Calculated properties

aqueous conversion of [Mn(C6H6O7)(H2O)3] (octahedral, sextet, ligand bound by 1 alcohol OH and 2 carboxyl O, protonated at carboxyl O and coordinated alcohol O) to [Mn(C6H6O7)(H2O)5] (octahedral, sextet, ligand bound by 1 carboxyl O, protonated at alcohol O and carboxyl O), balanced by liquid water; ligand, in any protonation state: citrate by ωB97M-V/SMD//B3LYP-D4 with no outer waters (remark: not checked against measurements) -> standard Gibbs energy change at 25 °C 15.7 kJ/mol
the aqueous conversion of [Sb(C2H4NO2)2(OH)(H2O)] (pentagonal pyramidal, singlet, ligand bound by 2 amine N and 2 carboxyl O) to [Sb(C2H4NO2)2(OH)] (square pyramidal, singlet, ligand bound by 2 amine N and 2 carboxyl O), balanced by liquid water; ligand, in any protonation state: glycinate by ωB97M-V/SMD//B3LYP-D4 with 12 explicit outer waters and a learned potential's vibrations (remark: not checked against measurements; unsure by about 10 kJ/mol) -> standard Gibbs energy change at 25 °C 21.0 kJ/mol
aqueous conversion of [Sn(C2O4)(OH)3(H2O)]⁻ (distorted octahedral, singlet, ligand bound by 2 carboxyl O) to [Sn(C2O4)(OH)3]⁻ (trigonal bipyramidal, singlet, ligand bound by 2 carboxyl O), balanced by liquid water; ligand, in any protonation state: oxalate by PBE0-D3(BJ)/SMD//B3LYP-D4 with no outer waters (remark: not checked against measurements) -> standard Gibbs energy change at 25 °C 8.0 kJ/mol
the aqueous conversion of [Cu(CN)2(H2O)]⁻ (T-shaped, singlet, ligand bound by 2 C) to [Cu(CN)2]⁻ (linear, singlet, ligand bound by 2 C), balanced by liquid water; ligand, in any protonation state: cyanide by ωB97M-V/SMD//B3LYP-D4 with no outer waters (remark: not checked against measurements) -> standard Gibbs energy change at 25 °C -5.9 kJ/mol
aqueous conversion of [Sn(C3H2O4)2(H2O)2] (octahedral, singlet, ligand bound by 4 carboxyl O) to [Sn(C3H2O4)(C3H3O4)(OH)(H2O)2] (octahedral, singlet, ligand bound by 3 carboxyl O, protonated at carboxyl O), balanced by liquid water; ligand, in any protonation state: malonate by LC-ωPBE-D3(BJ)/SMD//B3LYP-D4 with no outer waters (remark: not checked against measurements) -> standard Gibbs energy change at 25 °C 15.4 kJ/mol
the aqueous conversion of [Y(C3H2O4)2(H2O)5]⁻ (square antiprismatic, singlet, ligand bound by 3 carboxyl O) to [Y(C3H2O4)2(H2O)6]⁻ (dodecahedral, singlet, ligand bound by 2 carboxyl O), balanced by liquid water; ligand, in any protonation state: malonate by ωB97M-V/SMD//B3LYP-D4 with no outer waters (remark: not checked against measurements) -> standard Gibbs energy change at 25 °C 19.4 kJ/mol
aqueous conversion of [Co(C5H7NO4)(H2O)3] (octahedral, quartet, ligand bound by 1 amine N and 2 carboxyl O) to [Co(C5H7NO4)(H2O)5] (octahedral, quartet, ligand bound by 1 carboxyl O), balanced by liquid water; ligand, in any protonation state: L-glutamate by LC-ωPBE-D3(BJ)/SMD//B3LYP-D4 with no outer waters (remark: not checked against measurements) -> standard Gibbs energy change at 25 °C 50.4 kJ/mol
the aqueous conversion of [Ta(C2O4)3(H2O)2]⁻ (dodecahedral, singlet, ligand bound by 6 carboxyl O) to [Ta(C2HO4)(C2O4)2(OH)]⁻ (pentagonal bipyramidal, singlet, ligand bound by 6 carboxyl O, protonated at carboxyl O), balanced by liquid water; ligand, in any protonation state: oxalate by ωB97M-V/SMD//B3LYP-D4 with no outer waters (remark: not checked against measurements) -> standard Gibbs energy change at 25 °C -8.5 kJ/mol
aqueous conversion of [TiO(C2H4O2)2(H2O)3]²⁺ (distorted octahedral, singlet, ligand bound by 2 carboxyl O, protonated at carboxyl O ×2) to [Ti(C2H3O2)(C2H4O2)(OH)(H2O)3]²⁺ (pentagonal bipyramidal, singlet, ligand bound by 3 carboxyl O, protonated at carboxyl O), balanced by liquid water; ligand, in any protonation state: acetate by LC-ωPBE-D3(BJ)/SMD//B3LYP-D4 with no outer waters (remark: not checked against measurements) -> standard Gibbs energy change at 25 °C 17.3 kJ/mol
the aqueous conversion of [VO(H3SiO4)2(H2O)3]⁺ (distorted octahedral, singlet, ligand bound by 2 O, protonated at O ×6) to [VO(H3SiO4)2(H2O)2]⁺ (square pyramidal, singlet, ligand bound by 2 O, protonated at O ×6), balanced by liquid water; ligand, in any protonation state: silicate by ωB97M-V/SMD//B3LYP-D4 with no outer waters (remark: not checked against measurements) -> standard Gibbs energy change at 25 °C 15.8 kJ/mol
the aqueous conversion of [Fe(C7H4O3)(H2O)4]⁺ (octahedral, sextet, ligand bound by 1 carboxyl O and 1 phenolic O) to [Fe(C7H5O3)(OH)(H2O)3]⁺ (octahedral, sextet, ligand bound by 2 carboxyl O, protonated at phenolic O), balanced by liquid water; ligand, in any protonation state: salicylate by ωB97M-V/SMD//B3LYP-D4 with no outer waters (remark: not checked against measurements) -> standard Gibbs energy change at 25 °C 14.4 kJ/mol
aqueous conversion of [WO2(C2H4NO2)(OH)2]⁻ (distorted octahedral, singlet, ligand bound by 1 O on N and 1 carbonyl O, protonated at amide N) to [WO3(C2H4NO2)]⁻ (trigonal bipyramidal, singlet, ligand bound by 1 O on N and 1 carbonyl O, protonated at amide N), balanced by liquid water; ligand, in any protonation state: acetohydroxamate by ωB97M-V/SMD//B3LYP-D4 with no outer waters (remark: not checked against measurements) -> standard Gibbs energy change at 25 °C 3.8 kJ/mol
aqueous conversion of [TaO(HPO4)(OH)3(H2O)]²⁻ (distorted octahedral, singlet, ligand bound by 1 phosphoryl O, protonated at phosphoryl O) to [TaO(HPO4)(OH)3]²⁻ (octahedral, singlet, ligand bound by 2 phosphoryl O, protonated at phosphoryl O), balanced by liquid water; ligand, in any protonation state: phosphate by r²SCAN-D4/SMD//B3LYP-D4 with no outer waters (remark: not checked against measurements) -> standard Gibbs energy change at 25 °C 12.1 kJ/mol
aqueous conversion of [Cd(C2H3O2)(OH)(H2O)3] (distorted trigonal bipyramidal, singlet, ligand bound by 1 carboxyl O) to [Cd(C2H3O2)(OH)(H2O)2] (trigonal bipyramidal, singlet, ligand bound by 2 carboxyl O), balanced by liquid water; ligand, in any protonation state: acetate by r²SCAN-D4/SMD//B3LYP-D4 with no outer waters (remark: not checked against measurements) -> standard Gibbs energy change at 25 °C -3.7 kJ/mol
aqueous conversion of [Co(C2H4NO2)(OH)(H2O)3]⁺ (octahedral, singlet, ligand bound by 1 amine N and 1 carboxyl O) to [Co(C2H4NO2)(OH)(H2O)3]⁺ (octahedral, quintet, ligand bound by 1 amine N and 1 carboxyl O), ligand, in any protonation state: glycinate by ωB97M-V/SMD//B3LYP-D4 with no outer waters (remark: not checked against measurements) -> standard Gibbs energy change at 25 °C 37.8 kJ/mol
aqueous conversion of [Cr(C6H5O7)(OH)(H2O)2]⁻ (octahedral, quartet, ligand bound by 1 alcohol O and 2 carboxyl O, protonated at carboxyl O) to [Cr(C6H4O7)(H2O)3]⁻ (octahedral, quartet, ligand bound by 1 alcohol O and 2 carboxyl O), balanced by liquid water; ligand, in any protonation state: citrate by r²SCAN-D4/SMD//B3LYP-D4 with no outer waters (remark: not checked against measurements) -> standard Gibbs energy change at 25 °C 19.5 kJ/mol
aqueous conversion of [Ta(C2O4)2(OH)2(H2O)]⁻ (pentagonal bipyramidal, singlet, ligand bound by 4 carboxyl O) to [Ta(C2O4)2(OH)2]⁻ (octahedral, singlet, ligand bound by 4 carboxyl O), balanced by liquid water; ligand, in any protonation state: oxalate by LC-ωPBE-D3(BJ)/SMD//B3LYP-D4 with no outer waters (remark: not checked against measurements) -> standard Gibbs energy change at 25 °C -17.2 kJ/mol
aqueous conversion of [Ba(C5H7O2)(H2O)7]⁺ (distorted capped square antiprismatic, singlet, ligand bound by 2 carbonyl O) to [Ba(C5H7O2)(H2O)5]⁺ (pentagonal bipyramidal, singlet, ligand bound by 2 carbonyl O), balanced by liquid water; ligand, in any protonation state: acetylacetonate by ωB97M-V/SMD//B3LYP-D4 with no outer waters (remark: not checked against measurements) -> standard Gibbs energy change at 25 °C -5.5 kJ/mol
aqueous conversion of [Ce(C2H3O3)(H2O)7]²⁺ (dodecahedral, doublet, ligand bound by 1 carboxyl O, protonated at alcohol O) to [Ce(C2H3O3)(H2O)6]²⁺ (dodecahedral, doublet, ligand bound by 1 alcohol OH and 1 carboxyl O, protonated at coordinated alcohol O), balanced by liquid water; ligand, in any protonation state: glycolate by PBE0-D3(BJ)/SMD//B3LYP-D4 with no outer waters (remark: not checked against measurements) -> standard Gibbs energy change at 25 °C -5.2 kJ/mol
aqueous conversion of [Hg(C2H7NO)2]²⁺ (roughly seesaw, singlet, ligand bound by 2 alcohol OH and 2 amine N, protonated at coordinated alcohol O ×2) to [Hg(C2H7NO)2(H2O)]²⁺ (seesaw, singlet, ligand bound by 1 alcohol OH and 2 amine N, protonated at alcohol O and coordinated alcohol O), balanced by liquid water; ligand, in any protonation state: ethanolamine by PBE0-D3(BJ)/SMD//B3LYP-D4 with no outer waters (remark: not checked against measurements) -> standard Gibbs energy change at 25 °C 12.8 kJ/mol
aqueous conversion of [TaO(C2H4NO2)(OH)3]⁻ (distorted octahedral, singlet, ligand bound by 1 O on N and 1 carbonyl O, protonated at amide N) to [Ta(C2H4NO2)(OH)5]⁻ (pentagonal bipyramidal, singlet, ligand bound by 1 O on N and 1 carbonyl O, protonated at amide N), balanced by liquid water; ligand, in any protonation state: acetohydroxamate by r²SCAN-D4/SMD//B3LYP-D4 with no outer waters (remark: not checked against measurements) -> standard Gibbs energy change at 25 °C 23.9 kJ/mol
the aqueous conversion of [Pt(C2H6NO)(H2O)2]⁺ (square planar, singlet, ligand bound by 1 alcohol O and 1 amine N) to [Pt(C2H7NO)(OH)(H2O)2]⁺ (square planar, singlet, ligand bound by 1 amine N, protonated at alcohol O), balanced by liquid water; ligand, in any protonation state: ethanolamine by ωB97M-V/SMD//B3LYP-D4 with no outer waters (remark: not checked against measurements) -> standard Gibbs energy change at 25 °C 12.8 kJ/mol
aqueous conversion of [Sn(NH3)(OH)(H2O)2]⁺ (distorted seesaw, singlet) to [Sn(NH3)(OH)(H2O)3]⁺ (square pyramidal, singlet), H₂O(l) used to balance the equation by r²SCAN-D4/SMD//B3LYP-D4 with no outer waters (remark: not checked against measurements) -> standard Gibbs energy change at 25 °C 15.7 kJ/mol
aqueous conversion of [In(C2H3N3)2(OH)(H2O)3]²⁺ (octahedral, singlet, ligand bound by 2 ring N, protonated at ring N ×2) to [In(C2H3N3)2(OH)(H2O)4]²⁺ (pentagonal bipyramidal, singlet, ligand bound by 2 ring N, protonated at ring N ×2), balanced by liquid water; ligand, in any protonation state: 1,2,4-triazole by ωB97M-V/SMD//B3LYP-D4 with 12 explicit outer waters and a learned potential's vibrations (remark: not checked against measurements; unsure by about 10 kJ/mol) -> standard Gibbs energy change at 25 °C 8.0 kJ/mol
aqueous conversion of [WO2(C3H2O4)2]²⁻ (octahedral, singlet, ligand bound by 4 carboxyl O) to [WO2(C3H2O4)(C3H3O4)(OH)]²⁻ (octahedral, singlet, ligand bound by 3 carboxyl O, protonated at carboxyl O), balanced by liquid water; ligand, in any protonation state: malonate by ωB97M-V/SMD//B3LYP-D4 with 12 explicit outer waters and a learned potential's vibrations (remark: not checked against measurements; unsure by about 10 kJ/mol) -> standard Gibbs energy change at 25 °C 15.0 kJ/mol
aqueous conversion of [Pb(C2O4)(OH)(H2O)2]⁻ (square pyramidal, singlet, ligand bound by 2 carboxyl O) to [Pb(C2O4)(OH)(H2O)]⁻ (pyramidal, with the ion at the apex, singlet, ligand bound by 2 carboxyl O), balanced by liquid water; ligand, in any protonation state: oxalate by ωB97M-V/SMD//B3LYP-D4 with 12 explicit outer waters and a learned potential's vibrations (remark: not checked against measurements; unsure by about 10 kJ/mol) -> standard Gibbs energy change at 25 °C 2.0 kJ/mol
the aqueous conversion of [Sn(NH2OH)(OH)(H2O)2]⁺ (seesaw, singlet, ligand bound by 1 O on N, protonated at amine N) to [Sn(NH2OH)(OH)(H2O)2]⁺ (seesaw, singlet, ligand bound by 1 amine N, protonated at O on N), ligand, in any protonation state: hydroxylamine by ωB97M-V/SMD//B3LYP-D4 with 12 explicit outer waters and a learned potential's vibrations (remark: not checked against measurements; unsure by about 10 kJ/mol) -> standard Gibbs energy change at 25 °C 8.0 kJ/mol
aqueous conversion of [Zn(NO3)3(H2O)3]⁻ (octahedral, singlet, ligand bound by 3 O) to [Zn(NO3)3(H2O)2]⁻ (octahedral, singlet, ligand bound by 4 O), balanced by liquid water; ligand, in any protonation state: nitrate by ωB97M-V/SMD//B3LYP-D4 with no outer waters (remark: not checked against measurements) -> standard Gibbs energy change at 25 °C -2.6 kJ/mol
aqueous conversion of [Ga(C4H13N3)(H2O)3]³⁺ (octahedral, singlet, ligand bound by 3 amine N) to [Ga(C4H14N3)(OH)(H2O)3]³⁺ (octahedral, singlet, ligand bound by 2 amine N, protonated at amine N), balanced by liquid water; ligand, in any protonation state: diethylenetriamine by r²SCAN-D4/SMD//B3LYP-D4 with no outer waters (remark: not checked against measurements) -> standard Gibbs energy change at 25 °C -5.4 kJ/mol
aqueous conversion of [Ti(H2PO4)2(OH)3(H2O)]⁻ (octahedral, singlet, ligand bound by 2 phosphoryl O, protonated at phosphoryl O ×4) to [Ti(HPO4)(H2PO4)(OH)2(H2O)]⁻ (octahedral, singlet, ligand bound by 3 phosphoryl O, protonated at phosphoryl O ×3), balanced by liquid water; ligand, in any protonation state: phosphate by ωB97M-V/SMD//B3LYP-D4 with 12 explicit outer waters and a learned potential's vibrations (remark: not checked against measurements; unsure by about 10 kJ/mol) -> standard Gibbs energy change at 25 °C 2.0 kJ/mol
the aqueous conversion of [Cu(C6H5O3)(H2O)4]⁺ (octahedral, doublet, ligand bound by 1 carbonyl O and 1 phenolic O) to [Cu(C6H5O3)(H2O)3]⁺ (square pyramidal, doublet, ligand bound by 1 carbonyl O and 1 phenolic O), balanced by liquid water; ligand, in any protonation state: maltolate by LC-ωPBE-D3(BJ)/SMD//B3LYP-D4 with no outer waters (remark: not checked against measurements) -> standard Gibbs energy change at 25 °C -8.9 kJ/mol
the aqueous conversion of [Ir(C6H5N3)(OH)(H2O)4]²⁺ (octahedral, singlet, ligand bound by 1 ring N, protonated at ring N) to [Ir(C6H4N3)(H2O)5]²⁺ (octahedral, singlet, ligand bound by 1 ring N), balanced by liquid water; ligand, in any protonation state: benzotriazole by LC-ωPBE-D3(BJ)/SMD//B3LYP-D4 with no outer waters (remark: not checked against measurements) -> standard Gibbs energy change at 25 °C 8.8 kJ/mol